DFT results

crystal  symmetry  case  method  remark  result
tetragonal VPdAu  I4mm, tetragonal  (1 1 0) surface plane, 9.7 Å thick film  DFT-LDA  -  density of electronic states g(E) within roughly 0.2 eV on either side of the Fermi level 0.998 states/eV per atom
monoclinic TlCl₂Br  Cm, monoclinic  -  r²SCAN+D3(BJ)  -  cell volume per atom 29.9 Å3/atom
trigonal InGa₃Se₂S₂  P3̄m1, trigonal  neutral vacancy on the indium sublattice (V_In), 48-atom host supercell  HSE06+D3(BJ)  doubtful  calculated maximum gap around the Fermi energy 0.261 eV
hexagonal Ni₂Ge  P6₃/mmc, hexagonal  germanium-site gallium (Ga_Ge), on 1 of 12 sublattice sites  optB88-vdW  -  density of electronic states g(E) within roughly 0.4 eV on either side of the Fermi level 0.565 states/eV per atom
tetragonal Ti₃RhPt₂  P4/mmm, tetragonal  -  r²SCAN  -  cell volume per atom 15.1 Å3/atom
rhombohedral Ta₃TiVC₅  R3m, rhombohedral  -  r²SCAN+SOC  -  density of electronic states g(E) within roughly 0.4 eV on either side of the Fermi level 0.343 states/eV per atom
6R-TaS₂  -  sulfur-site iodine (I_S) (site 4 of 4), on 1 of 16 sublattice sites  optB88-vdW  -  density of electronic states g(E) within roughly 0.4 eV on either side of the Fermi level 0.565 states/eV per atom
wolframite-type MgMoO4  P2/c  -  PET-MAD-S 1.6 (machine-learned potential)  -  lowest ω_opt(Γ) (< 0 if imaginary) 100.8 cm^-1
Fe5Rh3  Im-3m  -  WC  -  density of electronic states g(E) within roughly 0.4 eV on either side of the Fermi level 0.869 states/eV per atom; DOS spin polarization near E_F -44.29 %; maximum atom-resolved spin moment 3.013 μB
diamond cubic Sn  -  substitutional rhodium atom (Rh_Sn), on 1 of 32 sublattice sites  GGA-PBEsol  -  density of electronic states g(E) within roughly 0.4 eV on either side of the Fermi level 0.245 states/eV per atom
orthorhombic BaSnBi₂  Cmcm, orthorhombic  (0 0 1) surface plane, 9.0 Å thick film  HSE  doubtful: it includes the strain energy of another functional's geometry  γ_surf 0.27 J m-2
Ba3GaO5  I4/mcm  -  HSEsol  -  density of electronic states g(E) within roughly 0.4 eV on either side of the Fermi level 0.737 states/eV per atom